ωB97M-V//r2SCAN+rVV10 predicts that the reaction HfCl4 → HfCl3* + Cl* at a full inhibitor layer of phenylphosphonic acid (bound by PhPO3H2 + OH* → PC6H5O3* + H* + H2O; 3.3 per nm²), less one molecule per cell, on a-HfO$_2$ with an OH site density of 6.7 sites/nm² (1.19 nm² cell) (remark: not checked against measurements; in the adsorbed product the ligand only bridges to the surface; one patch of a glass that a learned potential made) has a ΔE$_{rxn}$ (separated reactants → adsorbed products) of -1.38 eV.

optB88-vdW//r2SCAN+rVV10 gives the reaction Mo(cht)(CO)3 → Mo(cht)(CO)2* + CO* (Mo(cht)(CO)3 = tricarbonyl(cycloheptatriene)molybdenum) at a full inhibitor layer of trimethoxy(propyl)silane (bound by Si(nPr)(OMe)3 → SiC5H13O2* + CH3O*; 1.7 per nm²) on bare TiN(100) surface (1.78 nm² cell) (remark: not checked against measurements) a ΔE$_{rxn}$ (separated reactants → adsorbed products) of -0.03 eV.

rev-vdW-DF2//r2SCAN+rVV10 gives the reaction HfCl4 → HfCl3* + Cl* at a full inhibitor layer of acetone (bound by acetone → C3H5O* + ½ H2; 4.4 per nm²), less one molecule per cell, on bare Ru(0001) (1.57 nm² cell) (remark: not checked against measurements; the inhibitors move aside, over an unknown barrier) a ΔE$_{rxn}$ (separated reactants → adsorbed products) of -1.33 eV.